Computed values

formula	space group	system	theory	remark	ΔE_sub [eV]
K₃SeTaTe₃	No. 160	antimony-for-tellurium substitution, substituted fraction x = 1/12	DFT-HSE06	-	2.24
CrLiO₄Rb	No. 173	fluorine-for-oxygen substitution (5-fold site), substituted fraction x = 1/24	DFT-r2SCAN	doubtful	-0.52
NbCo3Al2	P4/mmm	Cd substituting for Al, 1 in 8	DFT-PBEsol	-	2.65
GaGe₇Zr₄	No. 5	zinc-for-gallium substitution, substituted fraction x = 1/4	MACE-MPA-0 (machine-learned potential)	-	0.38
CaLa₂Se₄	No. 122	iodine-for-selenium substitution, substituted fraction x = 1/16	r²SCAN+D3(BJ)	-	1.77
HfNb2B4	Immm	C substituting for B (9-fold site), 1 in 20	r²SCAN+SOC	-	1.71
Sc3Ni7P4	C2/m	Pt substituting for Ni (site 2 of 4), 1 in 14	DFT-PBEsol	-	0.20
B₂O₆SnTi	No. 148	vanadium-for-titanium substitution, substituted fraction x = 1/4	DFT-HSE06	doubtful: it includes the strain energy of another functional's geometry	2.16
Fe₄Mn₃	No. 146	nickel-for-iron substitution (site 2 of 2), substituted fraction x = 1/20	DFT-r2SCAN	doubtful: the cells may be in different spin or electronic states, so their differences needn't come from the stated change	-5.38
AuSr₂	No. 140	zinc-for-gold substitution, substituted fraction x = 1/8	DFT (LDA)	doubtful: it includes the strain energy of another functional's geometry	1.53
Ruddlesden-Popper Ba₂O₄Zr	No. 139	silicon-for-oxygen substitution (next to 1 Zr), substituted fraction x = 1/20	TM	doubtful: it includes the strain energy of another functional's geometry	8.47
F₆Fr₂RhTl	No. 225	magnesium-for-thallium substitution, substituted fraction x = 1/4	DFT-r2SCAN	-	-0.87